Computed values

PBEsol+D3(BJ) predicts that Hf2S3Se in Cm, monoclinic has a compression modulus of 47 GPa.
MACE-MPA-0 (machine-learned potential) gives TiTa3Mo4 in Cmm2, orthorhombic a compression modulus of 227 GPa.
PBEsol predicts that Al2Ga2P3As in Amm2 has a compression modulus of 82 GPa.
MACE-MPA-0 (machine-learned potential) gives Nb3CoNi7 in Cm a compression modulus of 215 GPa.
r2SCAN gives Si4SnGe3 in Pm-3m, cubic a compression modulus of 84 GPa.
PET-OMat-S (machine-learned potential) gives SrLaBi in I4/mmm a compression modulus of 30 GPa.
PBE predicts that Ba3SrSi8 in R32, rhombohedral has a compression modulus of 54 GPa.
PBE predicts that LiMgOs2O6 in R32, rhombohedral has a compression modulus of 189 GPa.
PET-OMat-S+D3(BJ) (machine-learned potential) predicts that BiSb3I12 in R3, rhombohedral has a compression modulus of 11 GPa.
PET-OMAD-S (machine-learned potential) predicts that TaWMo2P4 in Pmm2 has a compression modulus of 219 GPa.
PET-MAD-S 1.6+D3(BJ) (machine-learned potential) predicts that Cs2TiBrCl5 in I4mm, tetragonal has a compression modulus of 15 GPa.
PBE predicts that Al2AsSb in Pmn21 has a compression modulus of 57 GPa.